| compound | space group | case | functional | energy to create a vacancy of the most electronegative constituent [eV] | ΔM_tot per vacancy [μ_B] |
|---|---|---|---|---|---|
| VMoC | P3m1 | neutral C vacancy | r2SCAN | 2.20 | 0.00 |